Calculations on beta-Hg3K2Ge2S8 with PBE+D3(BJ) yield a computed Eg (direct) of 2.057 eV.